rhombohedral ordered Sc0.75In0.25N [R-3m] by PBE => Debye temperature derived from elastic moduli 694.3 K
tetragonal potassium bifluoride (KHF2) [I4/mcm], uniaxial strain ε = +0.75% along [100] by HSE06@PBE => theoretical Eg^dir 9.817 eV
cubic Na6Te2O8FCl [Fm-3m] by PBE+D4 => me* 0.59 m0
rhombohedral Cs2CdSeSO6 [R3m], pressure: 3 GPa by PBEsol => atomic volume 16.8 Å^3/atom
cubic hafnium silicate (HfSiO4) [F-43m] by GW (G0W0 from PBE) => theoretical bandgap energy 7.09 eV; vs measured: HfSiO4 (amorphous): band gap = 6.0 eV
monoclinic In2BAlN4 [Pm] by PBEsol => crystal density 5.744 g/cm^3, mean nearest-neighbour distance 1.782 Å, lattice parameter a 5.449 Å, cell length b 3.240 Å, c-axis lattice parameter 5.595 Å, β (conventional cell) 108.8 deg
HfZrTiN3 [P3m1] by SevenNet-0 (machine-learned potential) (remark: without LO-TO splitting) => maximum zone-center phonon frequency (no LO-TO splitting) 541 cm^-1
tetragonal NaLaBiI [P4/mmm] by LDA (remark: doubtful) => isotropic shear modulus μ (Hill approximation) 17.58 GPa, VRH Young's modulus 45.76 GPa, C11 61.99 GPa, C12 48.75 GPa, C13 11.22 GPa, C33 81.15 GPa